| compound | symmetry | system | functional | ionization potential [eV] | experiment |
|---|---|---|---|---|---|
| (1 1 0) chalcopyrite GeMgP₂ surface | - | 6.1 Å film | HSE06@PBE | 5.73 | - |
| (112̄0) As₂Ga₅PSb₂ surface | R3m | 4.1 Å film | GGA-PBEsol | 5.12 | - |
| (112̄0) STe₂Zn₃ surface | P3m1 | 8.3 Å film | GGA-PBEsol | 5.40 | - |
| AuCrO2 | R-3m | (11-20) surface, 4.6 Å film | GGA-PBE | 4.45 | - |
| (112̄0) BiLi₂NbO₆ surface | R3̄ | 5.2 Å film | GGA-PBE | 6.70 | - |
| SSr | - | (110) film, about 8 Å thick | HSE06@PBE | 4.89 | - |
| corundum-type In2O3 | R-3c | (0001) surface, 7.4 Å film | revPBE | 6.77 | In2O3 (Ia-3): ionisation energy 8.15 eV |
| (1 0 0) ordered Si₀.₅Ge₀.₅C surface | P4̄m2 | 11.0 Å film, hydrogen-capped | HSE06@PBE | 5.24 | - |